| formula | symmetry | theory | remark | Drude plasma frequency for light polarized along c [eV] |
|---|---|---|---|---|
| Y₅Ag | P4/mmm | PBEsol | doubtful | 2.150 |